First-principles data

monoclinic wolframite ScNbO4, Ag dopant on a Nb site, 1 in every 4 substituted | r2SCAN | substitution energy E_sub: 12.74 eV
cubic perovskite BaFeO3, B dopant on an O site, 1 in every 24 substituted | r2SCAN (remark: doubtful) | substitution energy E_sub: -2.66 eV